Simulation summary

GGA-PBE run on Cs2TaNbS6 (Fm-3m, No. 225) finished: average volume per atom = 24.1 Å3/atom
MACE-MPA-0 (machine-learned potential) run on Fe6Co5Ni (Pmmm, No. 47) finished: Hill shear modulus = 95.97 GPa, Hill-averaged Young's modulus = 248.4 GPa, Voigt-Reuss-Hill Poisson ratio ν_VRH = 0.294, polycrystalline longitudinal sound velocity = 6.352 km/s, speed of sound (shear waves, polycrystal) = 3.430 km/s, Debye temperature derived from elastic moduli = 502.4 K
PBE0@PBE run on cubic K2PtBr6 (Fm-3m, No. 225) finished: calculated minimum direct energy gap = 2.807 eV
GGA-PBEsol run on Ge2ZrSnO6 (R3m, No. 160), external pressure of 9 GPa finished: total (electronic + ionic) dielectric constant = 15.3
optB88-vdW run on 1T-HfSe2 (P-3m1) (remark: without LO-TO splitting) finished: highest optical phonon frequency at Γ = 209 cm-1
MACE-MPA-0 (machine-learned potential) run on InGa5N6 (Cm, No. 8), +3% [100] uniaxial strain finished: elastic strain energy = 7.732 meV atom⁻¹, uniaxial stress (tension positive) = 6.692 GPa
GGA-PBEsol run on Cd4S2SeTe (Pm, No. 6), external pressure of 0.5 GPa finished: average volume per atom = 27.6 Å3/atom
GGA-PBE run on ScAlBN3 (P3m1, No. 156) finished: calculated energy band gap = 2.30 eV
PET-OMat-S (machine-learned potential) run on PbLi6Sc (R-3m) finished: average volume per atom = 19.8 Å3/atom
GGA-PBEsol run on SrSc2HfO6 (R32, No. 155) (remark: without LO-TO splitting) finished: highest optical phonon frequency at Γ = 726 cm-1
MS2 run on Ni2AsI (R3m, No. 160) finished: mean density of states in a window of roughly ±0.2 eV centred on EF = 0.940 states/eV per atom, average electron speed at the Fermi level = 4.031 10⁵ m/s
HSE run on ordered In0.2Ga0.8As (R3m, No. 160), external pressure of 8 GPa finished: calculated energy band gap = 1.50 eV [observed: In0.2Ga0.8As (alloy, F-43m): band gap 1.13 eV (film, 300 K, direct, epitaxial single crystal on (100) GaAs, n = 1e17 to 1e18 cm-3, electroreflectance)]
LDA run on ordered Si0.5Ge0.5 (Cm, No. 8), +1.2% [010] uniaxial strain finished: electron band mass = 0.26 mₑ
PET-OMat-S+D3(BJ) (machine-learned potential) run on CdZnSSe (P3m1, No. 156) finished: lowest zone-centre optic mode frequency (negative when imaginary) = 44.25 cm-1
SevenNet-0 (machine-learned potential) run on Mg6S5Se (P3m1), -2% biaxial strain in the (10-10) plane finished: elastic strain energy = 4.935 meV atom⁻¹, average of the two in-plane principal stresses (tension taken as positive) = -1.653 GPa
PW91 run on K2NiF6 (Fm-3m, No. 225) (remark: doubtful) finished: direction-averaged hole mass mh (harmonic mean) = 8.409 mₑ